Simulation summary

r2SCAN+rVV10 gives the etch step *RuF + *F → RuF2(g) (the Ru is an adatom, and takes F from the terrace) on RuAl(110) with 1.0 F per nm² on its terrace (periodic surface cell, 1.00 nm² in area) (remark: r2SCAN+rVV10's magnetism here may be an artefact) a transition-state Bader charge of the reacting F atom of -0.63 e.